Calculated properties

Crystal	Space group	Case	Theory	Remark	Result
gaseous WSF	-	name: fluorosulfidotungsten	binary-encounter-Bethe (BEB) theory on G0W0 levels//ωB97X-D3(BJ)	not checked against measurements	⟨σ_ion v⟩ for Maxwellian electrons at kT_e = 2 eV 4.5e-16 m³/s; ⟨σ_ion v⟩ for Maxwellian electrons at kT_e = 3 eV 3.3e-15 m³/s; ⟨σ_ion v⟩ for Maxwellian electrons at kT_e = 5 eV 1.9e-14 m³/s; ⟨σ_ion v⟩ for Maxwellian electrons at kT_e = 10 eV 8.5e-14 m³/s
BP	F-43m, no. 216	Tl substituting for B at the (111) coherent twin boundary, a rotation twin, charge 0, relative to its site in the bulk	r2SCAN (VASP)	not checked against measurements	site energy at 1.0 Å from the fault center toward the anion face (hexagonal stacking) -0.242 eV; E_site at d = 1.6 Å from the fault center (cation-face side, cubic layer) -0.145 eV; site energy at 3.6 Å from the fault center toward the anion face (cubic stacking) 0.063 eV; E_site at d = 4.3 Å from the fault center (cation-face side, cubic layer) 0.013 eV; E_site at d = 6.9 Å from the fault center (cation-face side, cubic layer) 0.002 eV
amorphous indium gallium oxide with an atomic In:Ga ratio of 1:5	-	In atom (bonded to 6 O; 3.95 Å from the defect) at an O vacancy (charge +2; the missing O was bonded to 3 Ga; nearest metals Ga at 1.6 Å, Ga at 2.0 Å, Ga at 2.1 Å, In at 2.9 Å and Ga at 3.6 Å)	r2SCAN meta-GGA	not checked against measurements; a learned potential made the glass; without the cell's charged background, about 0.2 eV higher per unit of positive charge; with the core hole its sign may differ	initial-state In 1s core-level shift (CLS) from the mean In binding energy in the defect-free film 0.08 eV; initial-state In 1s core-level shift (CLS) from the same atom's binding energy in the pristine structure 0.52 eV
Pca21-phase ZrO₂ with magnesium on 3.12% of its cation sites, 1.56% of its O sites vacant to compensate and a further 3.12% vacant without compensation	-	stress-free, one quasi-random Zr31MgO61 cell, single domain, axis 1 the long one and 3 along the polarization as counted from fluorite	DFT (PBEsol)	not checked against measurements	elastic constant C44 68 GPa; elastic constant C55 71 GPa; elastic constant C66 103 GPa
a single W adatom on bare CoSi2(111), ending in a Si-Co-Si trilayer	-	-	rev-vdW-DF2	the same calculation in r2SCAN+rVV10 missed its lab check on metal adatoms	atomic adsorption energy with respect to the isolated atom (negative means binding) -7.817 eV
GaN	-	As_N–Mn_Ga complex, charge +2, spin 1, about C3v symmetry, nucleus: As with 1 Mn at 2.23 Å and 3 Ga at 2.32 Å, part of the defect, 2.23 Å from the atom with the most spin	PBEsol on HSE06 geometries	the isotropic part lacks core polarization; in a test radical the isotropic part was over 25% off the all-electron value	A_iso(⁷⁵As) -19.6 MHz; axial component T of the As-75 hyperfine tensor (A∥ = a_iso + 2T) -16.0 MHz
amorphous form of Ga₂O₃	-	O atom (bonded to 3 Ga; 2.94 Å from the defect) at interstitial H (charge -1; as a hydroxyl; nearest metals Ga at 2.5 Å, Ga at 2.5 Å, Ga at 2.7 Å, Ga at 2.9 Å and Ga at 3.1 Å)	r2SCAN meta-GGA	such values missed their lab check; a learned potential made the glass; metals trap two of the electrons	¹⁷O quadrupole coupling constant (C_Q) 6.31 MHz; electric-field-gradient (EFG) asymmetry η 0.19
Ge(111), with one H on each top Ge atom	-	etch step (*Ge)SiI3 + HCl(g) → *GeH + SiI3Cl(g) (HCl breaking the last Si-Ge back bond), 1.25 nm² cell	transition-state theory on HSE06-D3(BJ)//r2SCAN+rVV10	r2SCAN+rVV10 missed its lab check on barriers	log10 of the rate of passage through the TS in s⁻¹ per free site from the gas-phase reactant at 1 Torr and 25 °C -29.5; log10 of the rate of passage through the TS in s⁻¹ per free site from the gas-phase reactant at 1 Torr and 250 °C -15.6; log10 of the rate of passage through the TS in s⁻¹ per free site from the gas-phase reactant at 1 Torr and 600 °C -8.0; base-10 logarithm of the first-order rate constant in s⁻¹ for reaction of the adsorbed reactant at 25 °C -24.7; base-10 logarithm of the first-order rate constant in s⁻¹ for reaction of the adsorbed reactant at 250 °C -9.1; base-10 logarithm of the first-order rate constant in s⁻¹ for reaction of the adsorbed reactant at 600 °C -0.7
amorphous gallium zinc oxide with an atomic Ga:Zn ratio of 1:2	-	Zn atom (bonded to 3 O and 1 H; to 4 O without the defect; 1.84 Å from the defect) at an O vacancy holding one H (charge +1; as H on metal; the missing O was bonded to 1 Ga and 3 Zn; nearest metals Ga at 1.8 Å, Zn at 2.3 Å, Zn at 2.4 Å, Zn at 2.5 Å and Zn at 3.6 Å)	r2SCAN meta-GGA	not checked against measurements; a learned potential made the glass; without the cell's charged background, about 0.2 eV higher per unit of positive charge; with the core hole its sign may differ	initial-state Zn 1s core-level shift (CLS) from the mean Zn binding energy in the defect-free film 0.69 eV; initial-state Zn 1s core-level shift (CLS) from the same atom's binding energy in the pristine structure 0.39 eV
reaction Cu(hfac)(vtms)* → Cu(hfac)* + vtms* on Al-terminated θ-CuAl2(001) precovered with 1.6 hfac per nm²	-	1.83 nm² cell, hfac: hexafluoroacetylacetonate, vtms: vinyltrimethylsilane, SiC5H12	harmonic transition-state theory on optB88-vdW//rev-vdW-DF2	the same calculation in rev-vdW-DF2 missed its lab check on clean surfaces' barriers; the surface itself rearranges; the layer rearranges into a higher form than its reference, and a lower one may exist; may be too fast, as any rise to the separated fragments isn't counted; further bonds break past the saddle	log10 of the forward rate constant in s⁻¹ at 200 °C 4.7; log10 of the forward rate constant in s⁻¹ at 300 °C 6.3; log10 of the forward rate constant in s⁻¹ at 400 °C 7.5; log10 of the reactive sticking coefficient at 300 °C, neglecting site blocking by the layer 0.0
Al₂Pt	Fm-3m, no. 225	Si diffusion via vacancies, on Al's site, paired with a vacancy of Al, rich limits set by the pure elements or spontaneous vacancies, ignoring other compounds	RPBE on r2SCAN geometries	the same calculation in r2SCAN missed its lab check; diffusion in real samples may be far faster	activation energy of diffusion with equilibrium vacancies, Pt-rich 2.02 eV; activation energy of diffusion with equilibrium vacancies, Al-rich 3.34 eV
α-cristobalite SiO2(101) with 4.9 single silanols per nm²	-	reaction O-Cu(hfac)* + H2O → O-Cu(OH)* + Hhfac (co-reactant's ligand exchange; following O-H* + Cu(hfac)2 → O-Cu(hfac)* + Hhfac; the grafted Cu is bonded to one O of the surface), 1.63 nm² cell	r2SCAN+rVV10	-	d(Cu–O) at the TS (bond formed) 1.85 Å; TS bond distance H-O, shorter of the two bonds formed in the reaction 1.02 Å; distance between H and O at the transition state, the longer of two bonds the reaction forms 1.16 Å; TS bond length of the shorter of the two O–H bonds that are cleaved 1.24 Å; R(O-H) in the transition-state geometry, longer of the two bonds broken 1.57 Å; TS bond length of the shorter of the two Cu–O bonds that are cleaved 1.97 Å